Calculated properties

| Compound | Space group | Case | Functional | Result |
|---|---|---|---|---|
| Na7Sr8Mn8TlH48 | Imm2, no. 44 | - | r2SCAN meta-GGA | compression modulus 35 GPa |
| LaGeBi | Cmcm, no. 63 | - | r2SCAN meta-GGA | mean atomic volume 28.8 Å³ per atom |
| B2 TiTc | - | - | r2SCAN meta-GGA | magnetic moment per atom 0.00 μ_B/atom |
| tristrontium aluminate | I4/mmm, no. 139 | - | an optimally tuned hybrid (PBE-based) | tuned short-range Hartree–Fock exchange fraction 30.6 %; mean-square spread of the Wannier orbital chosen for optimal tuning 1.21 Å² |
| monoclinic lithium boronitride | - | (001)-oriented surface | r2SCAN meta-GGA | VBM depth below vacuum 3.69 eV |
| monoclinic Nb6C5 | - | (131)-oriented surface | r2SCAN meta-GGA | energy of fluorine adsorption with the regularized-restored SCAN (r²SCAN) functional -1.384 eV |
| ScSe2S | P21/m, no. 11 | - | HSE06 hybrid DFT | calculated Eg 0.00 eV |
| Ba5(BO3)3(CN) | C2221, no. 20 | - | HSE06 hybrid DFT | mean atomic volume 16.3 Å³ per atom |